Computed values

Mg2Sc2Au3Zn (P-4m2), neutral Au_Zn, 32-atom cell, from the pure elements | r²SCAN+SOC (remark: doubtful: it includes the strain energy of another functional's geometry) | formation energy E_f: -0.90 eV
In3AlP3As (Cm), neutral In vacancy (site 2 of 2), 32-atom cell, from the pure elements | r2SCAN (remark: doubtful: the cell, or its vacuum, may be too small for this result) | formation energy E_f: 3.66 eV
portlandite CaH2O2, neutral V_O, 45-atom cell, from the pure elements | MACE-MPA-0 (machine-learned potential) | formation energy E_f: 4.43 eV
Ta5NbC6 (P-3m1), neutral V_C (site 2 of 3), 48-atom cell, from the pure elements | optB88-vdW (remark: doubtful: it includes the strain energy of another functional's geometry) | formation energy E_f: 1.05 eV
FeCoSn4 (I422), neutral V_Sn, 24-atom cell, from the pure elements | r2SCAN | formation energy E_f: 0.66 eV
VTiCN (R3m), neutral v_N (next to 3 Ti and 3 V), 32-atom cell, from the pure elements | vdW-DF3-opt1 (remark: doubtful: it includes the strain energy of another functional's geometry) | formation energy E_f: 2.03 eV
HfZrSn2S8 (I-4m2), neutral Hf interstitial, 24-atom cell, from the pure elements | PBEsol | formation energy E_f: -1.58 eV
CaRhAl11 (P-1), neutral C interstitial, 26-atom cell, from the pure elements | PET-MAD-S 1.6 (machine-learned potential) | formation energy E_f: 0.39 eV
In2PBi (I-42d), neutral V_Bi, 32-atom cell, from the pure elements | r2SCAN (remark: doubtful) | formation energy E_f: 2.31 eV
Mg3Y3PtCuAl (P3), neutral Al_Mg, 27-atom cell, from the pure elements | optB88-vdW (remark: doubtful: it includes the strain energy of another functional's geometry) | formation energy E_f: -0.62 eV
Y6AlTe2 (P-62m), neutral Te_i, 27-atom cell, from the pure elements | HSE06 (remark: doubtful: it includes the strain energy of another functional's geometry) | formation energy E_f: -0.37 eV
InGaF6 (P-31c), neutral V_In, 48-atom cell, from the pure elements | PBEsol | formation energy E_f: 13.20 eV
Sn2Ge4SeTe5 (Pm), neutral Te vacancy (site 5 of 5), 48-atom cell, from the pure elements | SCAN (remark: doubtful: it includes the strain energy of another functional's geometry) | formation energy E_f: 1.51 eV
SrCuSi3 (I4mm), neutral V_Cu, 25-atom cell, from the pure elements | PBEsol | formation energy E_f: 1.58 eV
Pb6Cd2SeTe7 (Pm), neutral Pb_Cd (next to 6 Te), 32-atom cell, from the pure elements | SevenNet-l3i5 (machine-learned potential) | formation energy E_f: -0.15 eV
PbSn3S4 (Pm), neutral V_S (site 2 of 4), 32-atom cell, from the pure elements | LDA (remark: doubtful: it includes the strain energy of another functional's geometry) | formation energy E_f: 2.34 eV